formula  symmetry  case  functional  result
AlSc  Pm-3m  interstitial boron diffusion, highest TS for 3D diffusion, B coordination: 3 Al + 2 Sc, off-lattice host Al  r²SCAN  vibrational energy ħω of B in the fixed host (lower of two modes across the path) 51 meV; vibrational energy ħω of B in the fixed host (higher of two modes across the path) 78 meV
CoSi  P213  interstitial B, most stable site, B next to 3 Si and 4 Co  r²SCAN  vibrational energy ħω of B in the fixed host (lowest of three modes) 75 meV; vibrational energy ħω of B in the fixed host (middle of three modes) 92 meV; vibrational energy ħω of B in the fixed host (highest of three modes) 92 meV